A neutral yttrium vacancy (V_{Y}) in rhombohedral YB [R-3m] (simulation box of 28 atoms) was studied in r2SCAN meta-GGA, where its mean radial displacement of the defect's first coordination shell (positive outward) equals 0.025 Å and its largest displacement of a host atom equals 0.071 Å. A neutral indium vacancy (V_{In}) in tetragonal Pd9AuIn2 [P4/mmm] (simulation box of 24 atoms) was studied in r2SCAN meta-GGA, where its mean radial displacement of the defect's first coordination shell (positive outward) equals -0.041 Å and its largest displacement of a host atom equals 0.066 Å.